Simulation summary

compound, space group, case, theory, computed smallest direct gap [eV]
ZnGaAlS4, No. 82, under biaxial strain of -2.4% in the (001) plane, GGA-PBEsol, 2.817